Calculated properties

compound	system	method	remark	log10 of the forward rate constant from the adsorbed state (s⁻¹) at 250 °C
bare Ru(0001) surface	reaction Ru(tmm)(CO)3 → Ru(tmm)(CO)2* + CO* (Ru(tmm)(CO)3 = tricarbonyl(trimethylenemethane)ruthenium) at a full inhibitor layer of butanal (bound by butanal → C4H7O* + ½ H2; 3.8 per nm²), less one molecule per cell,, surface cell area 1.57 nm², p = 10 Pa	transition-state theory on rev-vdW-DF2//r2SCAN+rVV10	not checked against measurements; from a constrained structure, not a true saddle; the inhibitors move aside, over an unknown barrier; the top may be a constrained point on the way into the layer; with estimated vibrations	7.3